Task: estimate the r2SCAN result for Ru2GaAlGe [I4mm, No. 107].
Answer: ρ 8.96 g/cc, energy relative to the most stable decomposition products 32 meV atom⁻¹, E_coh per atom 5.06 eV/atom and DOS at EF 0.10 per eV per atom